DFT results

* Na2PtS3 (space group C2/m): DFT-r2SCAN cohesive energy with SOC 3.57 eV/atom
* LiTaOsSi (space group F$\bar{4}$3m, No. 216): DFT-r2SCAN cohesive energy with SOC 5.90 eV/atom
* RbCuIrCl$_6$ (space group C2, No. 5): r2SCAN+rVV10 cohesive energy with SOC 3.27 eV/atom
* LiScHfS$_4$ (space group Imma, No. 74): DFT-r2SCAN cohesive energy with SOC 5.27 eV/atom
* Y2HfSi2 (space group P4/mbm): DFT-r2SCAN cohesive energy with SOC 5.42 eV/atom
* Rb$_3$Y$_3$PtO$_8$ (space group R$\bar{3}$m, No. 166): DFT-r2SCAN cohesive energy with SOC 5.34 eV/atom
* CaOsF$_6$ (space group R$\bar{3}$, No. 148): DFT-r2SCAN cohesive energy with SOC 4.66 eV/atom
* Na$_2$Pt$_3$O$_8$ (space group C2/m, No. 12): DFT-r2SCAN cohesive energy with SOC 4.02 eV/atom
* RbNaPtCl$_6$ (space group P312, No. 149): r2SCAN+rVV10 cohesive energy with SOC 3.08 eV/atom
* RhTaO$_4$ (space group Cmmm, No. 65): DFT-r2SCAN cohesive energy with SOC 6.17 eV/atom
* PtSc$_7$Cl$_{12}$ (space group R$\bar{3}$, No. 148): DFT-r2SCAN cohesive energy with SOC 4.56 eV/atom
* K2TaF7 (space group P21/c): DFT-r2SCAN cohesive energy with SOC 5.01 eV/atom
* ScAlWO$_6$ (space group P$\bar{3}$1c, No. 163): DFT-r2SCAN cohesive energy with SOC 6.57 eV/atom
* NaPtRhO$_4$ (space group Imma, No. 74): DFT-r2SCAN cohesive energy with SOC 4.35 eV/atom
* HfNb$_3$(PO$_4$)$_6$ (space group R3, No. 146): DFT-r2SCAN cohesive energy with SOC 6.05 eV/atom
* K$_2$Ca$_2$OsO$_6$ (space group C2/m, No. 12): DFT-r2SCAN cohesive energy with SOC 4.91 eV/atom
* CaZnHf$_2$N$_4$ (space group Cmcm, No. 63): DFT-r2SCAN cohesive energy with SOC 5.78 eV/atom
* TaWCr$_4$ (space group F$\bar{4}$3m, No. 216): DFT-r2SCAN cohesive energy with SOC 4.68 eV/atom
* Ir(HF$_2$)F$_4$ (space group C2/m, No. 12): r2SCAN+rVV10 cohesive energy with SOC 3.45 eV/atom
* Zn$_2$MnWN$_4$ (space group I$\bar{4}$2m, No. 121): DFT-r2SCAN cohesive energy with SOC 4.58 eV/atom
* HfFeIrAl (space group F$\bar{4}$3m, No. 216): DFT-r2SCAN cohesive energy with SOC 5.87 eV/atom
* Rb$_2$PtP$_2$ (space group Cmcm, No. 63): r2SCAN+rVV10 cohesive energy with SOC 3.49 eV/atom
* K$_2$CrWN$_4$ (space group P1, No. 1): DFT-r2SCAN cohesive energy with SOC 4.62 eV/atom
* NbFeOsAl (space group F$\bar{4}$3m, No. 216): DFT-r2SCAN cohesive energy with SOC 5.96 eV/atom